Simulation summary

| formula | space group | theory | real permittivity ε′ at 633 nm | Im(ε) at 633 nm |
|---|---|---|---|---|
| Ti2IrIn intermetallic | P4/mmm | r²SCAN | 2.9 | 29 |
| PdRh2Se4 | C2/m | r²SCAN | -0.26 | 20 |
| La2Pd4SnGe3 | P-4m2 | r²SCAN | -4.0 | 13 |
| Ba3Al2Sn4 intermetallic | C2/m | r²SCAN | 11 | 19 |
| La2C2S | C2/c | r²SCAN | -4.0 | 5.8 |
| RhGa3 intermetallic | P42/mnm | r²SCAN | 18 | 23 |
| NbVCP | P63mc | r²SCAN | 0.59 | 20 |
| Sc3Sn7 | Cmmm | r²SCAN | -9.7 | 29 |
| tantalum telluride (TaTe5) | Cmcm | r2SCAN+rVV10 | 3.5 | 10 |
| titanium vanadium gallium carbide (TiVGaC) | P-6m2 | r²SCAN | 5.7 | 19 |
| Sc4Pd2Cu intermetallic | R-3m | r²SCAN | -4.1 | 9.4 |
| Y3Ir2Zn | P4/mmm | r²SCAN | -6.2 | 12 |